* Ag2GaBSe4 (space group I-4), (110) surface, ending in Se over AgB, from the bulk band edges: r²SCAN electron affinity 4.33 eV
* KTP-type rubidium titanyl phosphate, Nb_Ti, crystallographic site 4a located at 0.13, 0.5, 0.57: r2SCAN with HSE06 band edges unpaired electrons (charge +1) 0.00, unpaired electrons (charge 0) 1
* Er2SrS4(001) (space group Pnma), top layer S, then S and Sr: r²SCAN (remark: 4f levels left out) filled surface states above valence top 0.13 eV, tensile surface stress averaged over directions 0.4 N/m
* FeCoB (space group Fmmm), (001) surface, ending in Co over 2 B and, on the other side, ending in 2 Fe over Co: r²SCAN mean surface energy 3.16 J/m², mean tensile surface stress averaged over directions 2.4 N/m
* Cu3NiO9P2 (space group P21/c), v_Ni (q = 0), Ni-rich: r2SCAN+U change of net moment 2 μB
* MoAs2O7 (space group P21/c): r2SCAN+U+rVV10 exfoliation energy 19.9 meV/Å², exfoliation energy 43 meV/atom, layer ionisation energy 8.16 eV, layer electron affinity 4.75 eV
* CaGe4O9 (space group C2), Li_Ca: HSE06 transition level above valence band (0/-1) 1.03 eV, transition level below conduction band (0/-1) 4.14 eV
* AlN (space group P63mc), Ar migration by the interstitial mechanism, wurtzite, charge 0: r²SCAN (remark: r2SCAN's barrier changed by +0.46 eV from the smaller supercell to the larger, so it may not be converged in the cell's size) migration barrier (within the (0 0 1) plane) 1.52 eV, upper bound on the migration barrier (in all three dimensions) 2.83 eV
* Ag2TeS3 (space group Cc), Nb on Te's site: r2SCAN with HSE06 band edges zero phonon line (electron capture at charge +1) 1.29 eV, relaxation energy (electron capture at charge +1) 0.44 eV, mean phonon energy (electron capture at charge +1) 23 meV, lower bound on the Huang Rhys factor (electron capture at charge +1) 19.1, classical barrier to nonradiative capture (electron capture at charge +1) 0.41 eV, emission peak if radiative (electron capture at charge +1) 0.85 eV
* TiVSe4 (space group P2/m): r2SCAN+rVV10 layer thickness between outermost nuclei 3.11 Å, layer spacing in the crystal 6.09 Å, shortest contact between layers 3.62 Å
* zeta-niobium pentoxide, Si_Nb: HSE06 transition level above valence band (+3/-1) 1.69 eV, transition level below conduction band (+3/-1) 2.41 eV
* AgCu4Sm(110) (space group F-43m), top layer 2 Cu, then SmCu2Ag: r²SCAN work function 4.30 eV
* HfHTeCl (space group R3m): r2SCAN+rVV10 exfoliation energy 17.6 meV/Å², exfoliation energy 49 meV/atom, layer step in vacuum level 0.73 eV, layer thickness between outermost nuclei 3.69 Å
* C13H11CdCl2NO5(001) (space group P21), top layer Cl, then Cl and Cd, from the bulk band edges: HSE06 electron affinity 4.27 eV
* ZrPdBi2O6 (space group C2), v_O, multiplicity 4, Wyckoff letter c, fractional position 0.09, 0.2, 0.3: r2SCAN with HSE06 band edges (remark: further charges may be stable) zero phonon line (hole capture at charge 0) 1.40 eV, relaxation energy (hole capture at charge 0) 0.89 eV, mean phonon energy (hole capture at charge 0) 22 meV, lower bound on the Huang Rhys factor (hole capture at charge 0) 40.0, classical barrier to nonradiative capture (hole capture at charge 0) 0.08 eV
* Rh2ScSi2(103) (space group I4/mmm), top layer Rh, then Si: r²SCAN work function 4.50 eV